Calculated properties

Formula & Space group & Functional & Result & experimental value \\
\hline
TaNbFe & Imma, #74 & PBEsol & θ$_{D}$^el 322.2 K & - \\
WOF4 & I4 & r²SCAN+rVV10 & D$_{calc}$ 5.806 g/cm³; unit-cell parameter a 6.317 Å; unit-cell parameter c 3.955 Å & WOF4 (phase not stated): density = 5.07 g/cm³ \\